DFT results

| Crystal | Symmetry | Functional | Result | experiment |
|---|---|---|---|---|
| InGa2AlAs2N2 | Cm, monoclinic | r²SCAN | density 5.460 g/cm³; mean distance to the nearest neighbour 2.110 Å; lattice constant a 13.43 Å; lattice constant b 3.692 Å; lattice constant c 6.334 Å; β of the conventional cell 117.2 ° | - |
| NbGe2 | P6_222, hexagonal | r²SCAN | density 8.171 g/cm³; mean distance to the nearest neighbour 2.668 Å; lattice constant a 4.976 Å; lattice constant c 6.772 Å; mean distance from Nb to its 10 nearest neighbours 2.797 Å | density 8.295 g/cm³ (CrSi2 type, X-ray density), a = 4.957 Å (CrSi2 type) |
| galena (PbS) | - | rVV10 | density 7.252 g/cm³; mean distance to the nearest neighbour 3.014 Å; lattice constant a 6.029 Å; mean distance from S to its 4 nearest neighbours 3.014 Å | density 7.6 g/cm³ (rock salt, 300 K), a = 5.936 Å (galena) |
| KNa2N9 | C2/m, monoclinic | GGA-PBEsol | density 1.812 g/cm³; mean distance to the nearest neighbour 1.540 Å; lattice constant a 6.574 Å; lattice constant b 11.42 Å; lattice constant c 5.577 Å; β of the conventional cell 112.4 ° | - |
| Al3GaO6 | Cm, monoclinic | GGA-PBEsol | density 4.195 g/cm³; mean distance to the nearest neighbour 1.801 Å; lattice constant a 11.96 Å; lattice constant b 2.960 Å; lattice constant c 5.680 Å; β of the conventional cell 103.8 ° | - |
| Mo3Co3SnGeSi2 | Pm, monoclinic | r²SCAN | density 8.137 g/cm³; mean distance to the nearest neighbour 2.338 Å; lattice constant a 5.951 Å; lattice constant b 3.507 Å; lattice constant c 6.966 Å; β of the conventional cell 91.43 ° | - |
| YTaBr2Cl6 | P1, triclinic | PBE+D3(BJ) | density 3.638 g/cm³; mean distance to the nearest neighbour 2.420 Å; lattice constant a 6.335 Å; lattice constant b 6.356 Å; lattice constant c 7.532 Å; mean distance from Cl to its nearest neighbour 2.393 Å | - |
| Hf3ZrMn8 | P3m1 | GGA-PBEsol | density 10.89 g/cm³; mean distance to the nearest neighbour 2.536 Å; lattice constant a 4.836 Å; lattice constant c 8.030 Å; mean distance from Zr to its 16 nearest neighbours 2.883 Å; mean distance from Hf to its 16 nearest neighbours 2.879 Å | - |
| Ag2BiNbO6 | R3, rhombohedral | GGA-PBEsol | density 7.492 g/cm³; mean distance to the nearest neighbour 2.076 Å; lattice constant a 5.492 Å; lattice constant c 15.62 Å; mean distance from Ag to its 3 nearest neighbours 2.247 Å | - |
| Y2Sc2HfZrO10 | Cm, monoclinic | r²SCAN | density 4.987 g/cm³; mean distance to the nearest neighbour 2.083 Å; lattice constant a 10.85 Å; lattice constant b 4.024 Å; lattice constant c 10.64 Å; β of the conventional cell 90.06 ° | - |
| YSc3GaN5 | P1, triclinic | GGA-PBEsol | density 5.210 g/cm³; mean distance to the nearest neighbour 2.178 Å; mean distance from Ga to its 6 nearest neighbours 2.251 Å | - |
| Cu3Al2InO6 | C2/m, monoclinic | GGA-PBEsol | density 5.701 g/cm³; mean distance to the nearest neighbour 1.881 Å; lattice constant a 5.193 Å; lattice constant b 9.004 Å; lattice constant c 5.935 Å; β of the conventional cell 107.0 ° | - |
| Sc2GaAlO6 | R3, rhombohedral | GGA-PBE | density 4.462 g/cm³; mean distance to the nearest neighbour 1.952 Å; mean distance from Sc to its 6 nearest neighbours 2.131 Å | - |
| In2H2Cl3F | Fmmm, orthorhombic | GGA-PBE | density 3.276 g/cm³; mean distance to the nearest neighbour 2.173 Å; lattice constant a 7.486 Å; lattice constant b 9.430 Å; lattice constant c 10.25 Å; mean distance from F to its 2 nearest neighbours 2.162 Å | - |
| NaBiTiSnO6 | R3, rhombohedral | GGA-PBEsol | density 6.711 g/cm³; mean distance to the nearest neighbour 2.055 Å; lattice constant a 5.526 Å; lattice constant c 13.88 Å; mean distance from Ti to its 3 nearest neighbours 1.930 Å; mean distance from Sn to its 3 nearest neighbours 2.029 Å | - |
| PtMo3Te4Se4 | Pm, monoclinic | rVV10 | density 7.447 g/cm³; mean distance to the nearest neighbour 2.643 Å; lattice constant a 6.084 Å; lattice constant b 3.487 Å; lattice constant c 13.76 Å; β of the conventional cell 91.30 ° | - |